Calculated properties

formula & functional & result \\
\hline
rhombohedral InGaZnO$_4$(11$\bar{2}$0) covered by tetragonal Zr$_5$Te$_4$(110) & r²SCAN+rVV10 & minimum interfacial distance 1.94 angstrom; interfacial dipole energy -0.39 eV \\
SiGe (Ge content 15.625%)–Ge heterointerface, coherently strained to (001)-oriented Si & HSE06 with spin–orbit coupling & conduction band discontinuity ΔE$_c$ (positive if higher in Ge) 0.349 eV; valence band discontinuity ΔE$_v$ (positive if higher in Si$_{0.84375}$Ge$_{0.15625}$) -0.895 eV; calculated E$_g$(Si$_{0.84375}$Ge$_{0.15625}$) 1.001 eV; calculated E$_g$(Ge) 0.455 eV \\